compound, space group, system, method, N(E) within ~0.4 eV of E_F [states/eV per atom]
monoclinic Rh₂Pt₄In₇Sn, Pm, under uniaxial strain of -0.8% in the [100] direction, HSE06 hybrid DFT, 0.387
monoclinic ordered Sc₃Sn₀.₅Ge₀.₅S₂, C2/m, -, HSEsol, 0.406